crystal & space group & case & functional & remark & result \\
\hline
hydrogenated amorphous SiCN with 39 atomic percent hydrogen (simulated as Si₃₆N₂₂C₂₈H₅₄) & - & reaction Si-CH3 + HF → Si-F + CH4 of one molecule with one Si-CH3 bond, at one 1.87 Å bond picked for a low transition state, with the attacked Si bonded to 2 N and 2 C, and the leaving C to 3 H and 1 Si at angles of 110°, 111° and 113° to the bond, with the molecule beside it, before it reacts & r2SCAN+rVV10 & the glass is a bond-switching model & Bader charge on the attacked Si atom 2.94 e; Bader effective charge of the departing C atom -0.74 e; Bader effective charge of the F atom originating from the molecule -0.81 e; net Bader charge on the transferring H 0.70 e \\
CuAu-I ordered InGaAs2 & P-4m2 & interstitial H, an ordered alloy, in the lowest form on its migration path & hybrid DFT (HSE06) & a rival form or path lies close; not checked against measurements & ΔV_rel (q = +1, E_F = E_V) 15.1 Å3; trace of the relaxation volume tensor for q = +1, E_F at the CBM 31.7 Å3 \\
beta-Ga₂O₃ & - & oxygen vacancy adjacent to a substitutional carbon impurity at the oxygen site, charge -2, on the O site with 3 Ga at 1.84 to 1.94 Å and the O site with 4 Ga at 1.87 to 2.07 Å & DFT (r2SCAN) & such values missed their lab check & O 1s XPS binding energy shift from the pristine host (initial-state approximation, one atom 3.9 Å away from the defect center) -1.31 eV; O 1s XPS binding energy shift from the pristine host (initial-state approximation, one atom 4.4 Å away from the defect center) -0.74 eV \\
Ca₅Hg₃ & I4/mcm & r2SCAN structure & LAK & - & v_F (Fermi-surface average) 4.12 ×10⁵ m/s \\
gaseous Ge(OH)(dmap) & - & name: (1-dimethylamino-2-propoxo)(hydroxo)germanium & ωB97M-V//ωB97X-D3(BJ) & - & E(cation//cation) − E(cation//neutral) -0.69 eV \\
gaseous IrO2H⁺ & - & doublet, cation of: hydridodioxoiridium & ωB97X-D3(BJ) & - & zero point energy (ZPE) 0.364 eV \\
60-degree asymmetric grain boundary joining (1 2 0) and (-1 5 0) planes in TiSi₂ with the C54 structure & - & with a the shortest axis and c the longest & r2SCAN + Landauer transport & this method missed its lab check on pure metals' clean boundaries & Sharvin-corrected specific resistance 1.95 fΩ m²; average reflection probability R for electrons incident from the (1 2 0) grain 55.5 %; average reflection probability R for electrons incident from the (-1 5 0) grain 53.9 %; Landauer conductance per unit cross-sectional area 0.2809 ×10¹⁵ S/m² \\
In-Ga-Zn oxide (amorphous, 2:1:1 metal atomic ratio) & - & O atom (of those within 4 Å) whose 1s level changes most at an O vacancy (charge +2) & LAK with a full core hole on r2SCAN geometries & such values missed their lab check; a learned potential made the glass; some sites aren't minima in HSE06; some sites include a lasting rearrangement of the glass & O K-edge onset (σ = 0.25 Mb, 1 eV broadening, calibrated to expt. ZnO peak, avg. of 16 sites) 531.50 eV; min E_onset of the O K edge (16 sites, σ_abs = 0.25 Mb, broadening 1 eV, aligned to exp. ZnO peak) 530.07 eV; O K-edge XANES onset energy (maximum across 16 sites, 0.25 Mb cross-section criterion, 1 eV broadening, energy scale aligned with the measured ZnO peak) 532.70 eV; standard deviation (1σ) of the O K-edge absorption onset over 16 sites 0.57 eV; normalized first moment of the O K-edge absorption spectrum over 528–548 eV (1 eV broadening, calibrated to the measured ZnO peak, 16-site average) 538.47 eV; lowest O K-edge XAS centroid among 16 sites (528–548 eV window, 1 eV broadening, aligned to the experimental peak of ZnO) 537.90 eV \\
gaseous SiHClBrI⁺ & - & doublet, cation of: bromochloroiodosilane & ωB97X-D3(BJ) & - & zero point energy (ZPE) 0.347 eV; lowest harmonic frequency 104 cm⁻¹; ω_max (harmonic) 2367 cm⁻¹ \\
a-In-Ga-O (cation ratio In:Ga = 3:1) & - & In atom (neighbours O at 2.13, 2.16, 2.17, 2.19 and 2.34 Å; H at 1.89 Å; nearest metal Ga at 3.24 Å; 1.89 Å from the defect) at interstitial H (charge -1; as H on metal; nearest metals In at 1.9 Å, In at 2.0 Å, Ga at 2.8 Å, Ga at 3.2 Å and In at 3.4 Å) & r2SCAN ΔSCF & not checked against measurements; a learned potential made the glass; usually not the lowest form at this charge; without the cell's charged background, about 0.2 eV higher per unit of positive charge & In 3d binding energy relative to the average for indium in the defect-free film -0.52 eV \\
phosphosilicate glass with one P to eight Si (modelled as Si32P4O74) & - & reaction P-O + NH3 → P-NH2 + H-O of one molecule with one P-O bond, at one 1.56 Å bond picked as typical, with the attacked P bonded to 4 O, and the leaving O to 1 P and 1 Si at an angle of 143° to the bond, at the transition state & r2SCAN+rVV10 & the glass is a bond-switching model; the highest of 2 saddles; the H passes by way of another atom; a higher saddle may lie on the way & Bader charge on the attacked P atom 3.67 e; Bader effective charge of the departing O atom -1.58 e; Bader effective charge of the N atom originating from the molecule -1.41 e; net Bader charge on the transferring H 0.58 e \\
an isolated pair of neutral Zr and Pd atoms & - & lowest electronic state found, spin-unrestricted & scalar-relativistic MP2 & unlike r2SCAN's & twice the total spin projection (2S_z) at 0.45 Å 2; twice the total spin projection (2S_z) at 0.5 Å 2; twice the total spin projection (2S_z) at 0.7 Å 4 \\
clean m-HfO₂(-111) & - & Zn atom (bonded to 2 C, and to 2 O of the surface) of intact adsorbed ZnEt2, coverage 0.76 per nm² & r2SCAN ΔSCF on r2SCAN+rVV10 geometries & not checked against measurements & core-level Zn 2p3/2 binding-energy shift (relative to Zn bonded to 2 C in gaseous ZnEt2) -2.03 eV; initial-state part of the Zn 2p3/2 shift (relative to Zn bonded to 2 C in gaseous ZnEt2) -0.66 eV; final-state (screening) part of the Zn 2p3/2 shift (relative to Zn bonded to 2 C in gaseous ZnEt2) -1.37 eV \\
Ru self-diffusion in bulk Ru & - & - & DFT (r2SCAN) & this method missed its lab check & energy required to form a Ru vacancy 2.89 eV; E_f(Ru_i) 8.69 eV \\
second transition state in the aqueous cleavage of the Si-N bond of Si(NH2)3-NHSiH3 (a cluster model of silicon nitride) by HF with H3O⁺ & - & 3 further explicit waters, etchant at 1 mol/L, its parts already together, associative path; at this point: Si-O forms & B3LYP-D4/C-PCM & - & internuclear distance of the scissile Si–N bond to the leaving group 1.727 Å; absolute value of the imaginary frequency 47 cm⁻¹; forming Si–O bond distance 2.618 Å; entering group–reaction centre–leaving group angle 174 deg \\
a-InGaZnO₄ (low density, 5.24 g/cc) & - & O atom (bonded to 3 In and 1 Zn; 3.37 Å from the defect) at an O vacancy holding one H (charge -1; as H on metal; the missing O was bonded to 2 In and 1 Zn; nearest metals In at 1.6 Å, In at 1.8 Å, Zn at 2.2 Å, Zn at 2.6 Å and In at 3.4 Å) & HSE06 on r2SCAN geometries & such values missed their lab check; a learned potential made the glass; metals trap two of the electrons, and in HSE06 such forms are almost never as stable as charge +1; the sign means little, as η is near 1 & ¹⁷O quadrupolar coupling constant C_Q -3.68 MHz \\
the gas-phase dissociative ionization e⁻ + SiCl2(OMe) → SiCl2⁺ + OCH3 + 2 e⁻ & - & - & PBE0-D3(BJ)//ωB97X-D3(BJ) & not checked against measurements & thermochemical threshold E_th(0 K) 12.46 eV \\
Si–Si bond scission in SiH(GeH₃)₂-SiH₃ (SiGe cluster model) by aqueous F⁻ & - & 3 further explicit waters, etchant at 1 mol/L, associative path & r2SCAN-D4/SMD//B3LYP-D4 & this method missed its lab check; no saddle was found, so a constrained structure stands in for it & ΔG_TS2 (Si-Si breaking, T = 25 °C, relative to the free reactants) 108.9 kJ mol⁻¹ \\
aqueous cleavage of the Ge-Ge bond of GeH3-GeH3 (a cluster model of germanium) by F⁻ & - & 3 further explicit waters, etchant at 1 mol/L, direct path with no adduct & ωB97M-V/C-PCM//B3LYP-D4 & this method missed its lab check; ωB97M-V's barriers for Ge and SiGe are far above those from measured etch rates & Gibbs free energy barrier at 25 °C (largest rise from the reactants or any preceding minimum) 142.1 kJ mol⁻¹; log10(k_Eyring/s⁻¹) per bond at 25 °C with 1 mol/L etchant -12.1 \\
Si(100)-(2×1) with one OH and one H on each dimer (OH all on the same side of the row) and adsorbed NH₃ & - & coverage 0.85 per nm², intact & ωB97M-V//r2SCAN+rVV10 & not checked against measurements & E_ads (negative for stable adsorption) -0.63 eV \\
the gas-phase dissociative electron attachment e⁻ + ZnCl2(PH3) → ZnCl(PH3)⁻ (as loosely held pieces) + Cl & - & - & B2GP-PLYP-D3(BJ)//ωB97X-D3(BJ) & not checked against measurements & thermochemical threshold E_th(0 K) 2.50 eV \\
reaction Mo((CH3)3CN)2(N(CH3)2)2* + O* → Mo(CH3C(CH2)(CH3)N)((CH3)3CN)(N(CH3)2)2* + OH* on Mo(110) precovered with 9.1 O per nm² & - & 1.75 nm² cell & rev-vdW-DF2 & this method missed its lab check on clean surfaces' barriers; the clean surface's cell may differ in width & transition-state destabilisation relative to the clean surface, both energies referenced to the gas (positive = less stable) 2.35 eV \\
gaseous AlCl2(NHtBu) & - & - & PBE0-D3(BJ) & - & interatomic distance between the central aluminum atom and the chlorine atom of the ligand 2.088 Å; interatomic distance between the central aluminum atom and the nitrogen atom of the ligand 1.749 Å; IAO partial charge of the central Al atom 1.08 e; Bader charge of the central Al atom 2.41 e \\
alpha-quartz SiO2 & P3221 & Al on Si's site next to a vacancy of O, charge 0, spin 1/2, about C1 symmetry, nucleus: Al with 3 O at 1.67 to 1.69 Å, part of the defect, 3.09 Å from the atom with the most spin & hybrid DFT (HSE06) & this charge is never the stable one & quadrupole coupling constant C_Q(²⁷Al) 26.5 MHz; electric field gradient asymmetry parameter 0.15; site spin magnetisation (Voronoi-cell integration) 0.157 electrons; N_s↑ − N_s↓ in the atom's PAW sphere 0.007 electrons; p-orbital spin population in the atom's PAW sphere 0.014 electrons; d-orbital spin population in the atom's PAW sphere 0.010 electrons \\
N at the Σ5 (210)[001] symmetric tilt grain boundary in bcc W & - & one solute atom per 0.90 nm² & DFT (r2SCAN) & only its sign was checked against measurements & change in ideal work of separation per segregant atom, Rice-Wang thermodynamic model, segregant at its most favourable site on either fracture surface (negative if embrittling) -1.19 eV; change in ideal work of separation per area, solute in its most stable free-surface site on either side -0.21 J/m^2 \\
solid Ga(C12H22N3)H2 (C12H22N3 has SMILES CN(C)Cc1ccc(CNC(C)(C)C)[n-]1) & - & molecular crystal, space group C2/c, 4 formula units per primitive cell, hypothetical packing copied from the Al analogue & rev-vdW-DF2 & - & mean r(Ga–N) 2.217 Å; smallest intermolecular C–H separation 2.34 Å; shortest intermolecular H···H distance 1.97 Å; smallest intermolecular N–C separation 3.37 Å; smallest intermolecular Ga–C separation 4.28 Å \\
2H-MoTe₂ (space group P63/mmc) with P replacing 2.08% of the Te atoms (5.4×10²⁰ cm⁻³) & - & bulk layered crystal, periodic array of neutral dopants, at the undoped r2SCAN+rVV10 lattice, no spin-orbit coupling & r2SCAN on r2SCAN+rVV10 geometries & not checked against measurements; its carriers are neither clearly free nor bound; the valence band edge is ill-defined & doping-induced valence-band-edge shift ΔE_v for the lowest split component (minority spin) -0.169 eV; spectral weight of the lowest-lying minority-spin level derived from the valence-band edge 54 %; doping-induced shift of the second-lowest level of the split valence band edge (minority spin) 0.338 eV; minority-spin spectral weight of the second-lowest VBM sublevel 43 % \\
hydrogen interstitial (H_i) in a-In-Ga-Zn-O with In:Ga:Zn = 4:2:3 & - & - & HSE06 (relaxed in HSE06) & a learned potential made the glass; not checked against measurements; only 10 of 24 sites gave a value; a larger cell would probably lower r2SCAN's barrier at most sites & standard deviation across sites of the minimum activation energy for a single hop of H from a metal to a hydroxyl, in the -1 charge state 0.46 eV \\
Mn substituting for Si at the (011) twin boundary in MnP-type NiSi & - & substituting for Si 2.0 Å from the boundary plane, one solute atom per 0.66 nm² & DFT (r2SCAN) & not checked against measurements & energy change on moving the solute from a substitutional site in bulk NiSi to the segregation site 0.21 eV \\
bulk InP (F-43m) in which 1.56% of the indium sites are occupied by beryllium (impurity density 3.1×10²⁰ cm⁻³) & - & periodic array of neutral dopants, at the undoped r2SCAN+rVV10 lattice, no spin-orbit coupling & LAK on r2SCAN geometries & the same calculation in HSE06 missed its lab check & theoretical ΔE_g (undoped host, same hole density, jellium background) 0.005 eV; increase in the optical gap ΔE_g,opt (undoped host, equal hole density in jellium) 0.213 eV; optical effective mass of the undoped host with the same number of holes in a jellium background 0.539 mₑ; unscreened plasma energy of the pristine host with as many holes and a uniform compensating background charge 0.886 eV \\
V_O near the a-SiO₂/a-InGaZnO₄ interface & - & 1.3 Å into the amorphous InGaZnO4 from interface 1, total charge +1, reaction: H in the O vacancy → the vacancy + H on a nearby anion & hybrid DFT (HSE06) & one path at one site in one model; not checked against measurements & E_TS − E_IS 1.52 eV \\
Be + Sb system (two neutral atoms in free space) & - & lowest electronic state found, classical scattering by the repulsive part of the potential, Sb striking Be at rest, by laboratory energy & scalar-relativistic r2SCAN & not checked against measurements & stopping cross section due to elastic nuclear collisions at 1451 eV 470 eV Å²; stopping cross section due to elastic nuclear collisions at 4353 eV 767 eV Å²; stopping cross section due to elastic nuclear collisions at 14511 eV 1120 eV Å²; stopping cross section due to elastic nuclear collisions at 43532 eV 1390 eV Å² \\